[r2SCAN+U+rVV10] CsWCl6 (C2/c): √⟨u_a²⟩ of Cl at 298 K = 0.164 Å, rms displacement of Cl along the b axis at 298 K = 0.165 Å, rms displacement of Cl along c at 298 K = 0.165 Å
[r2SCAN+rVV10] Na4BaCl6 (Cmcm): √⟨u_a²⟩ of Cl at 298 K = 0.131 Å, rms displacement of Cl along the b axis at 298 K = 0.137 Å, rms displacement of Cl along c at 298 K = 0.132 Å
[r²SCAN] trigonal Ba3TiSn2O9 (P-3m1): rms displacement of O along c at 298 K = 0.081 Å, root-mean-square displacement of oxygen perpendicular to the c axis at 298 K = 0.081 Å
[r2SCAN+rVV10] monoclinic Sr4PBr5 (C2/m): √⟨u_a²⟩ of Br at 298 K = 0.172 Å, rms displacement of Br along the b axis at 298 K = 0.143 Å, rms displacement of Br along c at 298 K = 0.161 Å
[r2SCAN+U] orthorhombic Ba4Mn2O7 (Cmce): √⟨u_a²⟩ of Ba at 298 K = 0.075 Å, rms displacement of Ba along the b axis at 298 K = 0.083 Å, rms displacement of Ba along c at 298 K = 0.081 Å, √⟨u_a²⟩ of Mn at 298 K = 0.067 Å, rms displacement of Mn along the b axis at 298 K = 0.066 Å, rms displacement of Mn along c at 298 K = 0.066 Å
[r²SCAN] monoclinic CuSnF6 (C2/c): √⟨u_a²⟩ of F at 298 K = 0.119 Å, rms displacement of F along the b axis at 298 K = 0.119 Å, rms displacement of F along c at 298 K = 0.122 Å
[r²SCAN] rhombohedral BaRh(BO3)2 (R-3): rms displacement of O along c at 298 K = 0.117 Å, root-mean-square displacement of oxygen perpendicular to the c axis at 298 K = 0.089 Å
[r²SCAN] orthorhombic SrDy2S4 (Pnma): √⟨u_a²⟩ of Sr at 298 K = 0.111 Å, rms displacement of Sr along the b axis at 298 K = 0.090 Å, rms displacement of Sr along c at 298 K = 0.100 Å, √⟨u_a²⟩ of Dy at 298 K = 0.092 Å, rms displacement of Dy along the b axis at 298 K = 0.079 Å, rms displacement of Dy along c at 298 K = 0.085 Å
[r²SCAN] orthorhombic Li2MgBr4 (Cmmm): √⟨u_a²⟩ of Br at 298 K = 0.130 Å, rms displacement of Br along the b axis at 298 K = 0.127 Å, rms displacement of Br along c at 298 K = 0.125 Å
[r²SCAN] SrLu2O4 (Cmcm): √⟨u_a²⟩ of O at 298 K = 0.074 Å, rms displacement of O along the b axis at 298 K = 0.078 Å, rms displacement of O along c at 298 K = 0.078 Å
[r²SCAN] monoclinic lutetium molybdate (C2/c): √⟨u_a²⟩ of Lu at 298 K = 0.072 Å, rms displacement of Lu along the b axis at 298 K = 0.074 Å, rms displacement of Lu along c at 298 K = 0.072 Å, √⟨u_a²⟩ of Mo at 298 K = 0.071 Å, rms displacement of Mo along the b axis at 298 K = 0.080 Å, rms displacement of Mo along c at 298 K = 0.085 Å
[r²SCAN] rhombohedral Cu2Cr3HfSe8 (R-3m): rms displacement of Cu along c at 298 K = 0.100 Å, root-mean-square displacement of copper perpendicular to the c axis at 298 K = 0.106 Å, rms displacement of Cr along c at 298 K = 0.088 Å, root-mean-square displacement of chromium perpendicular to the c axis at 298 K = 0.085 Å, rms displacement of Hf along c at 298 K = 0.107 Å, root-mean-square displacement of hafnium perpendicular to the c axis at 298 K = 0.102 Å
[r2SCAN+U] ZnMnSi2O6 (C2/c): √⟨u_a²⟩ of Si at 298 K = 0.067 Å, rms displacement of Si along the b axis at 298 K = 0.073 Å, rms displacement of Si along c at 298 K = 0.063 Å, √⟨u_a²⟩ of O at 298 K = 0.086 Å, rms displacement of O along the b axis at 298 K = 0.097 Å, rms displacement of O along c at 298 K = 0.082 Å
[r²SCAN] rhombohedral Y3Mg2VS8 (R-3m): rms displacement of S along c at 298 K = 0.093 Å, root-mean-square displacement of sulfur perpendicular to the c axis at 298 K = 0.100 Å
[r2SCAN+rVV10] orthorhombic Ba2MgBiSb (Cmc21): √⟨u_a²⟩ of Ba at 298 K = 0.113 Å, rms displacement of Ba along the b axis at 298 K = 0.126 Å, rms displacement of Ba along c at 298 K = 0.137 Å, √⟨u_a²⟩ of Mg at 298 K = 0.110 Å, rms displacement of Mg along the b axis at 298 K = 0.127 Å, rms displacement of Mg along c at 298 K = 0.136 Å
[r2SCAN+U] tetragonal SrNi2V2O8 (I41cd): rms displacement of Sr along c at 298 K = 0.111 Å, root-mean-square displacement of strontium perpendicular to the c axis at 298 K = 0.100 Å, rms displacement of Ni along c at 298 K = 0.067 Å, root-mean-square displacement of nickel perpendicular to the c axis at 298 K = 0.073 Å, rms displacement of V along c at 298 K = 0.070 Å, root-mean-square displacement of vanadium perpendicular to the c axis at 298 K = 0.066 Å